[HSE06] C on Si's site near the interface of nitrided SiO2 on 4H-SiC(11-20), interface 2, 3.7 Å deep in SiC (4H polytype), site with C coordination number 4 (remark: one site in one model; shallow levels aren't counted): stable charge across the gap of 4H-SiC = 0.00 e